Simulation summary

CoRu₂ (P3̄m1, #164) / PBEsol / E_form: 0.07 eV per atom
cubic Ca2Sn (Fm-3m) / r2SCAN / E_form: -0.76 eV per atom